DFT results

Formula	Symmetry	System	Theory	Remark	Result
zirconium tin sulfide (Zr2SnS6)	P-3m1	-	HSE06	-	calculated Eg 1.73 eV
PbNiC2O6	R-3m	at 5 GPa	r²SCAN	doubtful	electron band mass 1.72 m₀